DFT results

formula  space group  system  functional  calculated E_gap [eV]  lab value
Ba2CaMoO6  Fm-3m, cubic  -  TASK  2.9  -
Na6Pb3P4S16  R3m, rhombohedral  -  HSE06  3.3  Na6Pb3P4S16 (β, cubic): band gap 2.57 eV
Al16Sb15AsO48  R3, rhombohedral  -  HSE06  3.9  -
Cd8Si9Sb15  C2, monoclinic  spin-unpolarized  HSEsol  0.0  -